Formula	Case	Functional	Remark	Result
(101) face of alpha-cristobalite SiO$_{2}$ carrying 4.9 hydroxyls per square nanometre as single silanols	surface O atom (bonded to Si, and to Si of the adsorbate; 0.3 Å below the adsorbate-free surface's top heavy atom) beside the adsorbed product of the step O-SiH3* + H2O2 → O-SiH2(OOH)* + H2 (earlier: SiH3(NiPr2) binds at O-H and loses NiPr2 as HNiPr2), coverage 0.61 × 10¹⁴ cm⁻²	PBEsol ΔSCF on r²SCAN+rVV10 geometries	its lab check passed, but had no case like this; the product may have lower forms	core-level O 1s binding energy (from the vacuum level of the adsorbate-free surface, calibrated to one measured line) 538.03 eV; core-level O 1s binding-energy shift (relative to the substrate's own line) 0.08 eV
hydroxylated β-Ga2O3(010), with 5.8 terminal OH and 5.8 bridging OH per nm²	surface O atom (bonded to H and Ga, and to Si of the adsorbate; donating an H bond to O; 0.2 Å above the adsorbate-free surface's top heavy atom) beside the adsorbed product of the step O-H* + Si2Cl6 → O-Si(SiCl3)Cl2* + HCl (SiCl3 = trichlorosilyl), coverage 0.73 per nm²	r²SCAN ΔSCF on r²SCAN+rVV10 geometries	its lab check passed, but had no case like this; the product may have lower forms	core-level O 1s binding energy (from the vacuum level of the adsorbate-free surface, calibrated to one measured line) 537.21 eV; core-level O 1s binding-energy shift (relative to the substrate's own line) 1.47 eV; initial-state part of the O 1s shift (relative to the substrate's own line) 0.75 eV; final-state (screening) part of the O 1s shift (relative to the substrate's own line) 0.72 eV
clean Mo(110) surface	O atom (bonded to H and C, and to Mo of the surface) of intact adsorbed 2,2,6,6-tetramethyl-3,5-heptanedione (enol), coverage 0.65 × 10¹⁴ cm⁻²	RPBE ΔSCF on r²SCAN+rVV10 geometries	its lab check passed, but had no case like this	core-level O 1s binding energy (from the Fermi level, calibrated to one measured line) 533.52 eV
amorphous Al2O3 with 7.2 F per nm²	surface O atom (bonded to Al, and to C of the adsorbate; 2.0 Å below the adsorbate-free surface's top heavy atom) beside reacted CF2 (split into CF (on Al and O) and F (on Al)), coverage 0.90 per nm²	HSE06 ΔSCF on r²SCAN+rVV10 geometries	its lab check passed, but had no case like this; one small patch, and a learned potential made the glass; the surface is metastable, as it has a lower form; other products may be lower	core-level O 1s binding energy (from the vacuum level of the adsorbate-free surface, calibrated to one measured line) 540.15 eV; core-level O 1s binding-energy shift (relative to the substrate's own line) 2.43 eV